Crystal  Symmetry  Case  Functional  Remark  Result
AuCu₃Al₂  C2/c  -  HSE  -  N(E) within ~0.4 eV of E_F 0.182 states/eV per atom
WAs2  C2/m  (010) surface, 4.9 Å film  HSE  -  vacuum work function 4.88 eV
NiAgS₄  P2/c  neutral S-on-Ni antisite, 24-atom cell, chemical potentials of the pure elements  r2SCAN+rVV10  -  formation enthalpy 1.79 eV
NaScS2  R-3m  (11-20) surface, 3.7 Å film  r²SCAN  -  EA 2.88 eV
CrCdO₆I (11-20)  P312  10.2 Å slab  HSE  not the ground state  calculated band gap 2.47 eV
Ir₃RhCo₄  R3m  -  PET-OMat-S (machine-learned potential)  without LO-TO splitting  highest Γ-point phonon frequency 254 1/cm
CuNb₂Se₆  C2/m  -  PBEsol+DMFT  -  maximum PM-phase persistent d-shell moment 0.114 Bohr magnetons; max. d-shell μ_inst 1.683 Bohr magnetons; quasiparticle mass enhancement 1/Z 1.038
ordered BeSiAs₁.₅P₀.₅  Pm  -  SOGGA11  -  transverse sound velocity v_t of the polycrystalline aggregate 3.745 km/s; Debye temperature from elastic wave velocities 469.7 K
BaMgAu (101)  P4/nmm  15.9 Å slab  WC  -  N(E) within ~0.2 eV of E_F 0.705 states/eV per atom
Ca₂RuRhO₆  C2/m  -  HSE  -  magnetization M 0.30 Bohr magnetons per atom
Sr9YAg4Zn2  Cm  middle pair  HSE  doubtful: it includes the strain energy of another functional's geometry  binding energy E_b of the defect pair (negative for attraction) 0.070 eV
Nb4W5Mo  P4/mmm  (110) surface, 9.0 Å film  SevenNet-l3i5 (machine-learned potential)  -  γ_surf 2.82 J m⁻²
Zn₃Se₂Te (010)  Cc  12.3 Å slab  HSE12  -  calculated band gap 2.88 eV
In₂PBi (110)  I-42d  4.5 Å slab  HISS+SOC  -  calculated band gap 1.75 eV
HfNi₂Si₂  I4/mmm  -  optPBE-vdW  -  N(E) within ~0.4 eV of E_F 0.543 states/eV per atom
FeCo4Pt6Cu  Pmm2  -  HSE  doubtful: the cell isn't fully relaxed  magnetization M 1.23 Bohr magnetons per atom